Simulation summary

GaIr<sub>2</sub>W [P4/mmm, tetragonal], (110) slab, 10.0 Å slab; LDA; electron work function 4.80 eV
In<sub>3</sub>Zr [I4/mmm, tetragonal]; r²SCAN; D(E) averaged from about 0.4 eV below to about 0.4 eV above E<sub>F</sub> 0.358 states/eV per atom